First-principles data

compound & symmetry & theory & result \\
\hline
La$_3$Pt$_5$Si & Imma & r2SCAN & mean interband ε″ (800–2500 nm) 36 \\
Ba3Bi2Te2S4 & R-3m & r2SCAN+rVV10 & centre of gravity of the occupied Te 5s states with respect to the top of the valence band -10.37 eV; tellurium 5p occupation number per atom 4.3; centre of gravity of the occupied Te 5p states with respect to the top of the valence band -1.88 eV; sulfur 3p occupation number per atom 5.3; centre of gravity of the occupied S 3p states with respect to the top of the valence band -2.03 eV \\
K2Co(SeO4)2·2H2O & P-1 & r2SCAN+U & E$_f$ -1.29 eV/atom \\
LaYGa$_2$ & Amm2 & r2SCAN & elastic modulus c$_{44}$ 29.5 GPa; elastic modulus c$_{55}$ 27.8 GPa; elastic modulus c$_{66}$ 61.8 GPa \\
CuIr$_5$S$_8$ & F$\bar{4}$3m & r2SCAN & Cu-site V$_{zz}$ 0.00 ×10²¹ V/m² \\
NaB$_3$O$_5$ & Pna2$_1$ & HSE06 & calculated E$_g$^dir 8.01 eV; calculated band gap including spin-orbit coupling 7.97 eV \\
Sr$_5$AuZn$_4$ & P4/mmm & r2SCAN & Fermi-level DOS projected onto Sr 4d orbitals (per eV per Sr atom) 0.82; Fermi-level DOS projected onto Au 5d orbitals (per eV per Au atom) 0.048; Fermi-level DOS projected onto Zn 3d orbitals (per eV per Zn atom) 0.005 \\
CrPaOsO$_6$ & P$\bar{3}$1c & r2SCAN & average chromium spin moment with its induced spin polarisation included 2.87 μB; average osmium spin moment with its induced spin polarisation included 1.87 μB \\
MnGa$_2$Se$_2$S$_2$ & C2 & r2SCAN with spin–orbit coupling & anisotropy constant K 0.021 MJ/m³; MAE 0.021 meV per magnetic atom \\
Zr$_3$CoCu$_2$ & Cmmm & r2SCAN & mean Bader atomic volume of zirconium 15.3 Å^3; mean Bader atomic volume of cobalt 19.4 Å^3; mean Bader atomic volume of copper 18.6 Å^3 \\
CuC$_4$N$_{10}$H$_{10}$Cl$_2$ & P$\bar{1}$ & r2SCAN+rVV10 shifted to the HSE06 gap & lowest photon energy with direct absorption coefficient α$_{dir}$ ≥ 1 μm⁻¹ 3.49 eV; calculated energy difference ΔE (absorption onset minus band gap) 0.16 eV; lowest photon energy with direct absorption coefficient α$_{dir}$ ≥ 10 μm⁻¹ 5.22 eV; α at 589 nm (direct transitions only) 0.00 per μm; theoretical maximum power conversion efficiency of a 0.5 μm thick solar cell from direct absorption 0.4 % \\
Sc$_3$RhSi$_3$ & Pnma & r2SCAN & E$_f$ -1.01 eV/atom \\
Li$_2$NiW$_2$O$_8$ & P$\bar{1}$ & r2SCAN+U & elastic modulus c$_{45}$ 0.8 GPa; elastic modulus c$_{46}$ 7.5 GPa; elastic modulus c$_{56}$ -10.5 GPa \\
Ag$_3$PuBr$_2$F$_6$ & C2/m & r2SCAN+U & local magnetic moment on Pu 2.80 μB \\
CeCo2Al8 & Pbam & r2SCAN & aluminum 3p occupation number per atom 2.1; occupied Al 3p band centre relative to E$_F$ -3.95 eV \\
ZrPd$_6$Te & P4/mmm & r2SCAN & R(450 nm) 54 %; R(550 nm) 54 %; R(633 nm) 52 %; R(650 nm) 51 % \\